Calculated properties

1. monoclinic Zn2InGa3O8 [#8]: MACE-MPA-0+D3(BJ) (machine-learned potential) cell volume per atom 11.4 Å³ per atom
2. SnGe2Te3 [Cm], (010) surface, 6.5 Å film: HSE06@PBE valence band maximum below the vacuum level 5.02 eV
3. (11-20) trigonal In2GaSbAs2 surface [#156], thickness t = 8.8 Å: LDA calculated energy band gap 0.69 eV
4. MgPb [R-3m], (11-20) surface, 7.1 Å film: PBE mean nearest-neighbor separation 3.018 Å, vertical distance between the film's topmost and bottommost nuclei 5.019 Å, minimum distance between any two atoms 3.004 Å
5. (010) monoclinic In2GaPAs2 surface [#8], thickness t = 4.2 Å: RPBE calculated direct gap Eg,dir 1.765 eV
6. dihafnium silicide, (101) film, ca. 10 Å thick: PBE work function φ 3.10 eV
7. (110) B19 TiAu surface [#51], thickness t = 7.3 Å: PBE magnetic moment 0.44 μB/atom
8. tetragonal FeNiO2 [#123]: PET-OMat-S (machine-learned potential) mixing enthalpy with respect to Fm-3m FeO and Fm-3m NiO 30.00 meV per atom
9. GeSb2Se4, sheet, biaxial strain ε∥ = +2.4%: LDA work function φ 5.73 eV
10. hexagonal HfWN2 [#187]: PBE density of states within about 0.4 eV of the Fermi energy 0.189 states/eV per atom
11. (001) rock salt zirconium(III) nitride surface [#225], thickness t = 15.9 Å: PBEsol (remark: doubtful: the k-mesh, or the interpolation on it, may be too coarse) work function φ 2.37 eV [measured: ZrN (Fm-3m): work function 3.9 eV]
12. (11-20) delta-tungsten mononitride surface, thickness t = 5.7 Å: PBEsol mean nearest-neighbor separation 2.089 Å, vertical distance between the film's topmost and bottommost nuclei 4.093 Å, minimum distance between any two atoms 2.068 Å
13. monoclinic ZrTiH4 [#12]: r2SCAN (remark: doubtful: the average over energy may be far from the value at the Fermi level itself, and can even change the other way) density of states within about 0.4 eV of the Fermi energy 0.324 states/eV per atom
14. (11-20) rhombohedral lithium bismuthate surface [#167], thickness t = 5.5 Å: TPSS electron affinity 6.48 eV
15. AuBe5-type ZrNi5, Ag incorporated on the Ni sublattice (AgNi) (16-fold site), dopant: Ag, 5%: PBEsol (remark: doubtful) density of states within about 0.4 eV of the Fermi energy 1.001 states/eV per atom, spin polarisation of the electronic states near the Fermi level -5.01 %, total magnetization of the cell 0.553 μB
16. ZnAl2 [P-3m1], neutral C interstitial, 24-atom cell: PBE density of states within about 0.4 eV of the Fermi energy 0.323 states/eV per atom
17. orthorhombic HfVO4 [#65]: PBEsol density of states within about 0.2 eV of the Fermi energy 0.583 states/eV per atom, spin polarisation of the electronic states near the Fermi level 99.99 %, largest on-site spin moment 1.017 μB
18. (0001) ilmenite lithium metaniobate surface, thickness t = 14.2 Å: PBE valence band maximum below the vacuum level 6.91 eV
19. triclinic GeCSi8 [#1]: HSE06 calculated energy band gap 0.66 eV
20. (111) cubic NiCu2 surface [#225], thickness t = 12.7 Å: LDA (remark: doubtful: it includes the strain energy of another functional's geometry) surface energy σ 1.34 J/m^2
21. (11-20) trigonal Ga3As2Sb surface [#156], thickness t = 4.2 Å: AM05 calculated energy band gap 1.41 eV
22. CoNi4Cu [Cm]: PBE cell volume per atom 11.1 Å³ per atom
23. tetragonal RuFe2Pd [#123]: PBEsol (remark: not the ground state) formation energy 0.19 eV/atom
24. MoGeSi [I4mm], neutral Si-on-Mo antisite, 27-atom cell: PBEsol average nearest-neighbor outward relaxation at the defect site 0.042 Å, maximum host-atom displacement 0.059 Å